Computed values

Task: estimate the LDA result for Heusler LuAu$_{2}$In.
Answer: average DOS within approximately ±0.2 eV of the Fermi level 0.395 states/eV per atom and mean Fermi speed 8.870 10⁵ m/s

Q: What does r2SCAN+rVV10 give for Mg$_{4}$Au$_{4}$GaSn$_{3}$ (P$\bar{4}$3m, No. 215)?
A: The calculated bandgap is 0.00 eV.